First-principles data

When Mn3Sn2V(PO4)6 (space group R3) is calculated with r²SCAN+U, the number of electrons in occupied 3d states per V atom is 2.9, the normalized first moment of the occupied V 3d projected density of states about the VBM is -4.08 eV, the number of electrons in occupied 3p states per P atom is 1.0, the normalized first moment of the occupied P 3p projected density of states about the VBM is -6.29 eV, the number of electrons in occupied 2p states per O atom is 5.0 and the normalized first moment of the occupied O 2p projected density of states about the VBM is -4.14 eV.
We ran r²SCAN on Ca5PdPt4 (space group P4/mmm) and found that its number of electrons in occupied 4d states per Pd atom is 9.7, its occupied Pd 4d band centre relative to E_F is -2.56 eV, its number of electrons in occupied 5d states per Pt atom is 9.5 and its occupied Pt 5d band centre relative to E_F is -2.49 eV.
When Pd3Se2 (space group Cmcm) is calculated with r²SCAN, the number of electrons in occupied 4d states per Pd atom is 9.2, the occupied Pd 4d band centre relative to E_F is -2.83 eV, the number of electrons in occupied 4p states per Se atom is 4.3 and the occupied Se 4p band centre relative to E_F is -4.60 eV.
When ordered CuBr0.5Cl1.5 (space group C2/m) is calculated with r²SCAN+U+rVV10, the number of electrons in occupied 3d states per Cu atom is 9.4, the normalized first moment of the occupied Cu 3d projected density of states about the VBM is -3.91 eV, the number of electrons in occupied 4p states per Br atom is 5.4, the normalized first moment of the occupied Br 4p projected density of states about the VBM is -2.42 eV, the number of electrons in occupied 3p states per Cl atom is 5.5 and the normalized first moment of the occupied Cl 3p projected density of states about the VBM is -2.88 eV.
When Cs9ScO4 (space group I4/mcm) is calculated with r²SCAN+rVV10, the number of electrons in occupied 5p states per Cs atom is 5.9, the occupied Cs 5p band centre relative to E_F is -10.55 eV, the number of electrons in occupied 3d states per Sc atom is 1.4, the occupied Sc 3d band centre relative to E_F is -3.12 eV, the number of electrons in occupied 2p states per O atom is 5.3 and the occupied O 2p band centre relative to E_F is -2.87 eV.
When C10H11BrN3O3Re (space group P-1) is calculated with r²SCAN+rVV10, the number of electrons in occupied 5d states per Re atom is 5.8, the normalized first moment of the occupied Re 5d projected density of states about the VBM is -2.28 eV, the number of electrons in occupied 2p states per C atom is 2.6, the normalized first moment of the occupied C 2p projected density of states about the VBM is -5.41 eV, the number of electrons in occupied 2p states per O atom is 4.5 and the normalized first moment of the occupied O 2p projected density of states about the VBM is -5.73 eV.
We ran r²SCAN on Ni3AuAs8 (space group R-3) and found that its number of electrons in occupied 4p states per As atom is 3.4 and its occupied As 4p band centre relative to E_F is -3.84 eV.
When lithiomarsturite (LiCa2Mn2Si5O14(OH)) is calculated with r²SCAN+U, the number of electrons in occupied 3d states per Mn atom is 5.2, the normalized first moment of the occupied Mn 3d projected density of states about the VBM is -2.07 eV, the number of electrons in occupied 1s states per H atom is 0.4, the normalized first moment of the occupied H 1s projected density of states about the VBM is -8.34 eV, the number of electrons in occupied 3p states per Si atom is 0.9 and the normalized first moment of the occupied Si 3p projected density of states about the VBM is -5.96 eV.